* Nb7Mo5 (Cmmm), Ti substituting for Mo (next to 4 Mo and 4 Nb), 1 in 10: r²SCAN lattice parameter a 6.499 Å, unit-cell edge length b 19.41 Å, c-axis lattice parameter 3.223 Å, average nearest-neighbor distance at the 8-coordinate dopant site 2.791 Å, relative change in volume per atom 0.154 %
* HgGeS (P3m1, trigonal): r²SCAN lattice parameter a 3.464 Å, c-axis lattice parameter 7.622 Å, theoretical density 6.399 g/cc, ⟨d<sub>NN</sub>⟩ 2.761 Å, shortest nearest-neighbor distance 2.410 Å
* Hf<sub>5</sub>Fe<sub>4</sub>Pd (P4/mmm, tetragonal): r²SCAN lattice parameter a 3.100 Å, c-axis lattice parameter 16.42 Å, theoretical density 12.86 g/cc, ⟨d<sub>NN</sub>⟩ 2.721 Å, shortest nearest-neighbor distance 2.698 Å
* CsCo2Se2 (I4/mmm), Br substituting for Se, 1 in 10: GGA-PBEsol lattice parameter a 3.849 Å, c-axis lattice parameter 14.24 Å, average nearest-neighbor distance at the 4-coordinate dopant site 2.443 Å, relative change in volume per atom 0.856 %
* Ag<sub>3</sub>TaSSe<sub>3</sub> (R3m, rhombohedral): r²SCAN lattice parameter a 8.642 Å, c-axis lattice parameter 10.99 Å
* Hf<sub>3</sub>N<sub>4</sub> (C2/m, monoclinic), substitutional Zr on the Hf site (site 2 of 2), site fraction 1/12: r²SCAN lattice parameter a 10.58 Å, unit-cell edge length b 3.204 Å, c-axis lattice parameter 5.640 Å, average nearest-neighbor distance at the 6-coordinate dopant site 2.226 Å, relative change in volume per atom 0.263 %
* ScZnIn (P6<sub>3</sub>mc, hexagonal): r²SCAN lattice parameter a 4.492 Å, c-axis lattice parameter 6.895 Å
* In<sub>3</sub>S<sub>4</sub> (I4<sub>1</sub>/amd, tetragonal), substitutional Fe on the In site (4-fold site), site fraction 1/12: r²SCAN lattice parameter a 7.719 Å, c-axis lattice parameter 10.89 Å, average nearest-neighbor distance at the 4-coordinate dopant site 2.376 Å, relative change in volume per atom -3.733 %